Computed values

[PBEsol on r²SCAN geometries] hydroxylated monoclinic HfO2(001), with 7.6 bridging OH per nm², after adding 7.6 HF per nm², one impact of a neutral 50 eV Ar atom, incident along the normal, aimed at a point 0.1 Å from the highest Hf atom, on a line that passes 0.70 Å from F at the top and 1.99 Å from H at the top, slab at 0 K, at the moment of the greatest force on the projectile (remark: not checked against measurements; one trajectory, not a mean): potential energy change ΔE_pot from the resting slab and far-off projectile = 13.21 eV
[RPBE on r²SCAN geometries] restructured bare β-Si3N4(0001) surface, one impact of a neutral 50 eV Ar atom, 75° off-normal incidence, trajectory 1.55 Å from N 0.5 Å beneath the top and 1.64 Å from Si 0.9 Å beneath the top, 0 K substrate, at the instant the projectile feels the largest force (remark: not checked against measurements; one trajectory, not a mean): potential energy change ΔE_pot from the resting slab and far-off projectile = 5.39 eV